Calculated properties

formula	space group	case	theory	result	experimental value
Sn2NiCu5	Pmm2, #25	-	SevenNet-0 (machine-learned potential)	volume 14 Å³/atom	-
ReWTe4	-	two-dimensional crystal	PBE	density of states within about 0.2 eV of the Fermi level 0.336 states/eV per atom	-
Pb2SbVO6	Pmm2, #25	-	MACE-MPA-0 (machine-learned potential)	volume 16 Å³/atom	-
CsTlPtCl3Br3	R3m	-	PET-MAD-S 1.6 (machine-learned potential)	bulk modulus 14 GPa	-
Co12EuB6	R-3m, #166	-	PBE+U	volume 10 Å³/atom	-
CdZn5S6	P3m1	-	r2SCAN+rVV10	volume 20 Å³/atom	-
scandium nitride	P-6m2, #187	-	HSEsol	calculated smallest direct gap 0.844 eV	ScN (rock-salt, Fm-3m): smallest direct gap = 2.1 eV
Fe2KSb2	I4/mmm, #139	on the lattice of KFe2As2	PBEsol	spin polarisation near the Fermi level -30.46 %; largest spin moment on one atom 1.509 μB	-